First-principles data

With transition-state theory with Eckart tunneling on r2SCAN-D4//ωB97X-D3(BJ), we obtain for the gas-phase protolysis SiH2I2 + (CH3)3CNH2 → SiH2INHC(CH3)3 + HI (remark: the same calculation in ωB97M-V missed its lab check on rates) a log10 of the rate constant in cm³ molecule⁻¹ s⁻¹ (100 °C, high-pressure limit) of -13.9, a log10 of the rate constant in cm³ molecule⁻¹ s⁻¹ (200 °C, high-pressure limit) of -14.3, a log10 of the rate constant in cm³ molecule⁻¹ s⁻¹ (300 °C, high-pressure limit) of -14.4 and a log10 of the rate constant in cm³ molecule⁻¹ s⁻¹ (400 °C, high-pressure limit) of -14.6. Calculations on the gas-phase abstraction Ir(acac)(CO)2 + O → Ir(CH3C(O)CHC(CH2)O)(CO)2 + OH (acac: acetylacetonate) with transition-state theory with Eckart tunneling on PBE0-D3(BJ)//ωB97X-D3(BJ) (remark: not checked against measurements) yield a log10 of the rate constant in cm³ molecule⁻¹ s⁻¹ (100 °C, high-pressure limit) of -12.5, a log10 of the rate constant in cm³ molecule⁻¹ s⁻¹ (200 °C, high-pressure limit) of -12.4, a log10 of the rate constant in cm³ molecule⁻¹ s⁻¹ (300 °C, high-pressure limit) of -12.3 and a log10 of the rate constant in cm³ molecule⁻¹ s⁻¹ (400 °C, high-pressure limit) of -12.2. With transition-state theory with Eckart tunneling on r2SCAN-D4//ωB97X-D3(BJ), we obtain for the gas-phase reaction Hf(CH3O)(MeCp)2(CH3) + SiH(NH2)3 → HfH(MeCp)2(CH3) + Si(NH2)3(OCH3) (second reactant: a molecular model of a hydride on nitride; surface modeled: silicon nitride) (remark: not checked against measurements; part of the path wasn't followed, so the barrier may be higher) a log10 of the rate constant in cm³ molecule⁻¹ s⁻¹ (100 °C, high-pressure limit) of -20.3, a log10 of the rate constant in cm³ molecule⁻¹ s⁻¹ (200 °C, high-pressure limit) of -19.6, a log10 of the rate constant in cm³ molecule⁻¹ s⁻¹ (300 °C, high-pressure limit) of -19.1 and a log10 of the rate constant in cm³ molecule⁻¹ s⁻¹ (400 °C, high-pressure limit) of -18.7. Calculations on the gas-phase ligand swap Hf(N(CH3)2)4 + SiH2I2 → Hf(N(CH3)2)3I + SiH2IN(CH3)2 with transition-state theory with Eckart tunneling on PBE0-D3(BJ)//ωB97X-D3(BJ) (remark: not checked against measurements; overstated, as the saddle lies below the reactants) yield a log10 of the rate constant in cm³ molecule⁻¹ s⁻¹ (100 °C, high-pressure limit) of -14.3, a log10 of the rate constant in cm³ molecule⁻¹ s⁻¹ (200 °C, high-pressure limit) of -14.9, a log10 of the rate constant in cm³ molecule⁻¹ s⁻¹ (300 °C, high-pressure limit) of -15.3 and a log10 of the rate constant in cm³ molecule⁻¹ s⁻¹ (400 °C, high-pressure limit) of -15.5. Calculations on the gas-phase oxidative addition TaHCp2 + NH3 → TaH2(NH2)Cp2 with transition-state theory with Eckart tunneling on ωB97M-V//ωB97X-D3(BJ) (remark: this method missed its lab check on rates; needs a change of spin, so may be far slower; another path, which needs no crossing of spins, may set the rate; may be far slower at low pressure; strong spin-orbit coupling is left out) yield a log10 of the rate constant in cm³ molecule⁻¹ s⁻¹ (100 °C, singlet path, high-pressure limit) of -19.0, a log10 of the rate constant in cm³ molecule⁻¹ s⁻¹ (200 °C, singlet path, high-pressure limit) of -18.0, a log10 of the rate constant in cm³ molecule⁻¹ s⁻¹ (300 °C, singlet path, high-pressure limit) of -17.2 and a log10 of the rate constant in cm³ molecule⁻¹ s⁻¹ (400 °C, singlet path, high-pressure limit) of -16.6. With transition-state theory with Eckart tunneling on r2SCAN-D4//ωB97X-D3(BJ), we obtain for the ligand redistribution SiH(OCH3)3(g) + AlH3(g) → SiH2(OCH3)2(g) + AlH2(CH3O)(g) (remark: not checked against measurements; overstated, as the saddle lies below the reactants) a log10 of the rate constant in cm³ molecule⁻¹ s⁻¹ (100 °C, high-pressure limit) of -9.4, a log10 of the rate constant in cm³ molecule⁻¹ s⁻¹ (200 °C, high-pressure limit) of -9.7, a log10 of the rate constant in cm³ molecule⁻¹ s⁻¹ (300 °C, high-pressure limit) of -10.3 and a log10 of the rate constant in cm³ molecule⁻¹ s⁻¹ (400 °C, high-pressure limit) of -10.8. With transition-state theory with Eckart tunneling on ωB97M-V//ωB97X-D3(BJ), we obtain for the vapor-phase protolysis MoO2Br2 + CH3C(O)OH -> MoO2(CH3C(O)O)Br + HBr (remark: this method missed its lab check on rates) a log10 of the rate constant in cm³ molecule⁻¹ s⁻¹ (100 °C, high-pressure limit) of -19.4, a log10 of the rate constant in cm³ molecule⁻¹ s⁻¹ (200 °C, high-pressure limit) of -18.5, a log10 of the rate constant in cm³ molecule⁻¹ s⁻¹ (300 °C, high-pressure limit) of -17.9 and a log10 of the rate constant in cm³ molecule⁻¹ s⁻¹ (400 °C, high-pressure limit) of -17.4. With transition-state theory with Eckart tunneling on CCSD(T)//ωB97X-D3(BJ), we obtain for the gas-phase reaction Zn(C2H5)(NH2) + NH3 → Zn(NH2)2 + C2H6 (remark: the same calculation in ωB97M-V missed its lab check on rates; its basis overbinds saddles with such heavy atoms, so the barrier is probably too low) a log10 of the rate constant in cm³ molecule⁻¹ s⁻¹ (100 °C, high-pressure limit) of -27.4, a log10 of the rate constant in cm³ molecule⁻¹ s⁻¹ (200 °C, high-pressure limit) of -24.6, a log10 of the rate constant in cm³ molecule⁻¹ s⁻¹ (300 °C, high-pressure limit) of -22.7 and a log10 of the rate constant in cm³ molecule⁻¹ s⁻¹ (400 °C, high-pressure limit) of -21.2. Calculations on the gas-phase abstraction reaction between Cu(Me-amd) and hydrogen atoms producing Cu(CH3NC(CH3)NCH2) plus H2 (Me-amd: N,N'-dimethylacetamidinate) with transition-state theory with Eckart tunneling on ωB97M-V//ωB97X-D3(BJ) (remark: not checked against measurements; in ωB97M-V at 300 °C it's limited by collisions, so only an upper bound; overstated, as the saddle lies below the reactants) yield a log10 of the rate constant in cm³ molecule⁻¹ s⁻¹ (100 °C, high-pressure limit) of -8.7, a log10 of the rate constant in cm³ molecule⁻¹ s⁻¹ (200 °C, high-pressure limit) of -8.6, a log10 of the rate constant in cm³ molecule⁻¹ s⁻¹ (300 °C, high-pressure limit) of -8.6 and a log10 of the rate constant in cm³ molecule⁻¹ s⁻¹ (400 °C, high-pressure limit) of -8.5. With transition-state theory with Eckart tunneling on r2SCAN-D4//ωB97X-D3(BJ), we obtain for the gas-phase protolysis WO2Cl2 + PH3 → WO2(PH2)Cl + HCl (remark: the same calculation in ωB97M-V missed its lab check on rates) a log10 of the rate constant in cm³ molecule⁻¹ s⁻¹ (100 °C, high-pressure limit) of -28.4, a log10 of the rate constant in cm³ molecule⁻¹ s⁻¹ (200 °C, high-pressure limit) of -25.2, a log10 of the rate constant in cm³ molecule⁻¹ s⁻¹ (300 °C, high-pressure limit) of -23.0 and a log10 of the rate constant in cm³ molecule⁻¹ s⁻¹ (400 °C, high-pressure limit) of -21.5. With transition-state theory with Eckart tunneling on PW6B95-D3(BJ)//ωB97X-D3(BJ), we obtain for the gas-phase abstraction Si(OCH3)4 + OH → Si(OCH2)(OCH3)3 + H2O (remark: overstated, as the saddle lies below the reactants) a log10 of the rate constant in cm³ molecule⁻¹ s⁻¹ (100 °C, high-pressure limit) of -10.1, a log10 of the rate constant in cm³ molecule⁻¹ s⁻¹ (200 °C, high-pressure limit) of -10.6, a log10 of the rate constant in cm³ molecule⁻¹ s⁻¹ (300 °C, high-pressure limit) of -10.9 and a log10 of the rate constant in cm³ molecule⁻¹ s⁻¹ (400 °C, high-pressure limit) of -11.1. With transition-state theory with Eckart tunneling on r2SCAN-D4//ωB97X-D3(BJ), we obtain for the gas-phase ligand exchange NiH(tmeda)Cl + BH3 → NiH2(tmeda) + BH2Cl (tmeda: tetramethylethylenediamine) (remark: not checked against measurements; in ωB97M-V at 300 °C it's limited by the products' separation, so only an upper bound; a ground state's spin is unsure; needs a change of spin, so may be far slower; overstated, as the saddle lies below the reactants; the pair may be trapped as a complex) a log10 of the rate constant in cm³ molecule⁻¹ s⁻¹ (100 °C, triplet path, high-pressure limit) of -12.8, a log10 of the rate constant in cm³ molecule⁻¹ s⁻¹ (200 °C, triplet path, high-pressure limit) of -12.2, a log10 of the rate constant in cm³ molecule⁻¹ s⁻¹ (300 °C, triplet path, high-pressure limit) of -12.1 and a log10 of the rate constant in cm³ molecule⁻¹ s⁻¹ (400 °C, triplet path, high-pressure limit) of -12.0.